zinc-blende GaAs (space group F-43m), Zn on Ga's site next to a vacancy of As, charge -1, spin 1/2, about Cs symmetry, nucleus: Ga with 4 As at 2.45 to 2.46 Å, 4.15 Å from the atom with the most spin | PBEsol on HSE06 geometries (remark: this charge is never the stable one; the isotropic part lacks core polarization) | ⁶⁹Ga isotropic hyperfine coupling 131 MHz | anisotropic part (A∥ − a$_{iso}$)/2 of the ⁶⁹Ga hyperfine interaction 4.87 MHz